HSE06 predicts that Ag2Zn3In3 [R32, rhombohedral] (remark: without LO-TO splitting) has a highest zone-center phonon frequency of 220 cm-1.
SevenNet-0+D3(BJ) (machine-learned potential) predicts that Bi2Si3S9 [P63/m] (remark: without LO-TO splitting) has a highest zone-center phonon frequency of 544 cm-1.
r²SCAN gives 4H-GeC [P6_3mc, hexagonal] (remark: without LO-TO splitting) a highest zone-center phonon frequency of 785 cm-1.
EAM (force field) gives Ta6W5Mo [Immm] (remark: without LO-TO splitting) a highest zone-center phonon frequency of 216 cm-1.
PBEsol gives ordered Mg0.5Hg0.5SnAs2 [I-4, tetragonal] (remark: without LO-TO splitting) a highest zone-center phonon frequency of 285 cm-1.
PET-OMAD-S (machine-learned potential) predicts that MgZn2SeTe2 [P3m1, trigonal] (remark: without LO-TO splitting) has a highest zone-center phonon frequency of 303 cm-1.
r²SCAN predicts that CaMgPH [R-3m, rhombohedral] (remark: without LO-TO splitting) has a highest zone-center phonon frequency of 1186 cm-1.
SevenNet-0 (machine-learned potential) gives VCrPt14 [Imm2, orthorhombic] (remark: without LO-TO splitting) a highest zone-center phonon frequency of 160 cm-1.
PET-OMat-S (machine-learned potential) gives CdZnTiSe4 [I-4, tetragonal] (remark: without LO-TO splitting) a highest zone-center phonon frequency of 320 cm-1.
SevenNet-l3i5+D3(BJ) (machine-learned potential) predicts that C4H12Br4FeP [F-43m, cubic] (+1% equibiaxial strain in (001)) (remark: without LO-TO splitting) has a highest zone-center phonon frequency of 3046 cm-1.
PET-OMat-S (machine-learned potential) predicts that B3AlN3As [Pmm2, orthorhombic] (remark: without LO-TO splitting) has a highest zone-center phonon frequency of 1101 cm-1.
rVV10 gives C26H16Te2 [P2_1/c, monoclinic] (remark: without LO-TO splitting) a highest zone-center phonon frequency of 3102 cm-1.
r2SCAN+D3(BJ) gives C24H15BiF6O8S8 [P-1, triclinic] (remark: without LO-TO splitting) a highest zone-center phonon frequency of 3216 cm-1.
EAM (force field) gives Cu3Co [Immm, orthorhombic] (remark: without LO-TO splitting) a highest zone-center phonon frequency of 265 cm-1.
PBEsol gives MoPtCo [Cmmm, orthorhombic] (remark: without LO-TO splitting) a highest zone-center phonon frequency of 276 cm-1.
rVV10 predicts that AgCuTeO4 [I-4, tetragonal] (remark: without LO-TO splitting) has a highest zone-center phonon frequency of 584 cm-1.
MACE-MPA-0 (machine-learned potential) gives LaCrO3 [Imma, orthorhombic] (remark: without LO-TO splitting) a highest zone-center phonon frequency of 643 cm-1.
SevenNet-0 (machine-learned potential) gives YPdAu4 [F-43m] (remark: without LO-TO splitting) a highest zone-center phonon frequency of 220 cm-1.
SevenNet-0 (machine-learned potential) gives SrPdSi2 [Cmcm, orthorhombic] (remark: without LO-TO splitting) a highest zone-center phonon frequency of 318 cm-1.
PBEsol predicts that HfMnCoRh [F-43m, cubic] (remark: without LO-TO splitting) has a highest zone-center phonon frequency of 212 cm-1.
PBEsol predicts that MnFe2Co [I4/mmm, tetragonal] (remark: doubtful; without LO-TO splitting) has a highest zone-center phonon frequency of 263 cm-1.
SevenNet-0+D3(BJ) (machine-learned potential) predicts that Ca2AlTaO6 [Fm-3m, cubic] (remark: without LO-TO splitting) has a highest zone-center phonon frequency of 942 cm-1.
HISS predicts that V2RhCo [P4/mmm, tetragonal] (remark: without LO-TO splitting) has a highest zone-center phonon frequency of 320 cm-1.
MACE-MPA-0 (machine-learned potential) gives Pt2GaSn [Fdd2, orthorhombic] (remark: without LO-TO splitting) a highest zone-center phonon frequency of 186 cm-1.